Computed values

When an YAl₃N₄(010) slab [Cm, No. 8] (4.9 Å thick layer) is calculated with PBE, the ionization energy is 4.33 eV.
When a Cs₂BrCl(112̄0) slab [R3̄m, No. 166] (7.5 Å thick layer) is calculated with PBEsol, the ionization energy is 5.24 eV.
We ran PBEsol on a HfTiS₄(010) slab [Cmmm, No. 65] (8.4 Å thick layer) and found that its ionization energy is 6.26 eV.
We ran PBE on a SiSn(101̄1) slab [R3̄m, No. 166] (slab thickness 7.1 Å, H-passivated) and found that its ionization energy is 4.18 eV.